Calculated properties

La₆P₅ (space group C2/m, No. 12) | r2SCAN meta-GGA | bulk modulus: 61 GPa
Zn₄TeSe₃ (space group Pmn2₁, No. 31) | r2SCAN+rVV10 | bulk modulus: 63 GPa
Pr₂Rh₂Cu (space group C2/c, No. 15) | r2SCAN meta-GGA | bulk modulus: 96 GPa
Ca₃Rh₂Bi₃ (space group Cmcm, No. 63) | r2SCAN meta-GGA | bulk modulus: 62 GPa
SrLa2Te4 (space group I-42d) | r2SCAN+rVV10 | bulk modulus: 48 GPa
Zr₃N₂ (space group R3̄c, No. 167) | r2SCAN meta-GGA | bulk modulus: 206 GPa
TmTa₂B₆ (space group P6/mmm, No. 191) | r2SCAN meta-GGA | bulk modulus: 268 GPa
BiFeO₄ (space group I4₁md, No. 109) | r2SCAN+U | bulk modulus: 169 GPa
Ba₂LaTaO₆ (space group C2/m, No. 12) | r2SCAN meta-GGA | bulk modulus: 132 GPa
Bi10Se3 (space group R-3m) | r2SCAN+D4 | bulk modulus: 34 GPa
TaV₄H₄ (space group I4/m, No. 87) | r2SCAN+rVV10 | bulk modulus: 208 GPa
Zr₄Zn₂O (space group P4/mmm, No. 123) | r2SCAN meta-GGA | bulk modulus: 128 GPa
Sr3AlO4F (space group I4/mcm) | r2SCAN+rVV10 | bulk modulus: 104 GPa
PdAl2 (space group Fm-3m) | r2SCAN meta-GGA | bulk modulus: 121 GPa
HfO2 (space group Pca21) | r2SCAN meta-GGA | bulk modulus: 222 GPa; vs lab value: HfO2 (PbCl2 type, Pnma): bulk modulus 340 GPa
La2O (space group P4/mmm) | r2SCAN+rVV10 | bulk modulus: 77 GPa
Zr₅CrSb₂ (space group I4/mcm, No. 140) | r2SCAN meta-GGA | bulk modulus: 110 GPa
barium metatantalate (space group Pbam, No. 55) | r2SCAN meta-GGA | bulk modulus: 137 GPa
RbPt₄Sn₁₂ (space group Im3̄, No. 204) | r2SCAN meta-GGA | bulk modulus: 79 GPa
TiCrC₂ (space group R3̄m, No. 166) | DFT (PBEsol) | bulk modulus: 311 GPa
Mg₂Au (space group P4/mmm, No. 123) | r2SCAN meta-GGA | bulk modulus: 63 GPa
Sm-124 (Ba₂SmCu₄O₈) | r2SCAN meta-GGA | bulk modulus: 118 GPa
SrZn (space group Cmcm, No. 63) | r2SCAN meta-GGA | bulk modulus: 26 GPa
HfZr₄C₄ (space group I4/m, No. 87) | r2SCAN meta-GGA | bulk modulus: 191 GPa